{"compound": "Mo4W2Nb3", "space_group": "P-3m1", "system": "Ag atom occupying a Mo lattice site (next to 4 Nb and 4 W), 1/16 substitution", "method": "r2SCAN+SOC", "DOS near E_F (about ±0.4 eV) [states/eV per atom]": 0.551}
{"compound": "In2TeSe", "space_group": "R-3m", "system": "(11-20) surface, 4.2 Å film", "method": "WC", "DOS near E_F (about ±0.2 eV) [states/eV per atom]": 0.496}